Formula  Case  Functional  Remark  Migration energy for exchange with a neighbouring Zr vacancy [eV]
Ge on Zr's site in amorphous Zr41Si11N48  mean over sites  PBEsol on r²SCAN geometries  not checked against measurements; a learned potential made the glass; other atoms move most in some hops; sites were chosen for an easy hop of the host's atom  1.09